DFT results

m-hafnia, Co substitutional on Hf, charge +1, spin 1, about C1 symmetry, nucleus: Hf with 7 O at 2.03 to 2.37 Å, 4.1 Å from the atom with the most spin | DFT-HSE06 (remark: a lower, rearranged state exists; the ground state is unsure) | spin-up minus spin-down electron count in the atom's Voronoi cell: -0.008 electrons | p-projected spin magnetization within the atom's PAW sphere: -0.001 electrons | d-orbital spin population in the atom's PAW sphere: -0.007 electrons